When Heusler MnFe2Al (space group Fm-3m) is calculated with PBEsol (remark: not the ground state), the calculated band gap is 0.00 eV. We ran SOGGA on the (001) face of Pd2PtZr (space group Cmcm) (6.9 Å thick) and found that its electron work function is 4.92 eV.